Computed values

optB88-vdW predicts that substitutional Na on the Ca site (Na_Ca) (site 2 of 3) in ordered Sr0.375Ca0.625 [Cmmm] (1 in 20) (remark: doubtful: it includes the strain energy of another functional's geometry) has a substitutional energy of 0.00 eV. MACE-MPA-0 (machine-learned potential) predicts that a neutral Ga-on-Ta antisite defect (Ga_Ta) in Ga1 O4 Ta1 [Pnc2] (24-atom cell, from the pure elements) has a formation energy of 7.55 eV.